B3LYP-D4/C-PCM with no outer waters run on monocation [Cd(NH₂OH)(OH)(H₂O)₄]⁺ in water solution, octahedral, singlet, ligand bound by 1 amine N, protonated at O on N; ligand, in any protonation state: hydroxylamine finished: bond distance between the cadmium centre and the ligand's amine N atom = 2.382 Å, bond length R(Cd–OH) = 2.214 Å, d_min(Cd–OH2) = 2.374 Å, longest Cd–OH2 bond length = 2.409 Å